Computed values

Calculations on Ca3La2Ag3VF18 in Pm with PBE0 yield a formation energy of -3.37 eV/atom.